Simulation summary

| crystal | method | remark | bond dissociation energy at 0 K [eV] |
|---|---|---|---|
| the gas-phase dissociation SeCl(SMe) → Se(SMe) + Cl | B2GP-PLYP-D3(BJ)//ωB97X-D3(BJ) | not checked against measurements | 2.29 |